Simulation summary

- Zn4In3HgAl4 (I4mm): HSEsol+SOC (remark: doubtful: it includes the strain energy of another functional's geometry) enthalpy of mixing ΔH_mix from the P4/nmm end members ZnInAl and ZnHgAl 0.219 meV per atom